Simulation summary

HSE run on titania(B) (#12), (010) slab, outermost layer TiO2, subsurface TiO2, from the bulk band edges finished: ionization energy = 8.33 eV; vs expt.: TiO2 (anatase, I41/amd): ionisation energy = 7.3 eV (valence band maximum relative to vacuum)
HSE run on monoclinic Sc2Te3 (scandium(III) telluride) (#11), (001) slab, outermost layer Te, subsurface Sc, from the bulk band edges finished: ionization energy = 6.51 eV
HSE run on (10-10) beta-Na2ThF6 surface, outermost layer F, subsurface Na, from the bulk band edges finished: ionization energy = 9.39 eV
r2SCAN+rVV10 run on ZnTe (P6422), (10-11) surface, ending in half a plane of Zn over Zn and Te, from the bulk band edges finished: ionization energy = 5.19 eV; vs expt.: ZnTe (cubic): ionisation energy = 5.76 eV (298 K, photoelectric threshold)
r²SCAN run on rhombohedral GdCuO2 (gadolinium copper oxide) (#166), (01-15) slab, outermost layer half a layer of GdO2, subsurface Cu, from the bulk band edges finished: ionization energy = 5.20 eV
HSE run on monoclinic MnP2O6 (manganese(II) metaphosphate) (#15), (001) slab, outermost layer 2 O, subsurface O and P, from the bulk band edges finished: ionization energy = 7.98 eV
r²SCAN run on (100) cubic magnesium peroxide surface, outermost layer O, subsurface Mg, from the bulk band edges finished: ionization energy = 6.15 eV
HSE run on (10-10) hexagonal Ag1 La3 S7 Si1 surface (#173), outermost layer half a layer of Ag, subsurface S, from the bulk band edges finished: ionization energy = 5.41 eV
r²SCAN run on monoclinic CuMg2V2O8 (copper magnesium vanadium oxide) (#14), (101) slab, outermost layer O (out of CuO2), subsurface MgO, half a layer of O, V, O, CuO (out of CuO2), O, V, MgO and 2 O, from the bulk band edges finished: ionization energy = 7.81 eV
r²SCAN run on (001) monoclinic ordered In0.125Ga0.875N surface (#8), outermost layer InGaN2, subsurface Ga2N2, from the bulk band edges finished: ionization energy = 5.37 eV
r²SCAN run on (001) triclinic Br1 Mo1 O4 Pr1 surface (#2), outermost layer O, subsurface Br and Mo, from the bulk band edges (remark: 4f levels left out) finished: ionization energy = 7.62 eV
r²SCAN run on orthorhombic SrSc2S4 (strontium scandium sulfide) (#62), (001) slab, outermost layer S, subsurface Sr, from the bulk band edges finished: ionization energy = 5.77 eV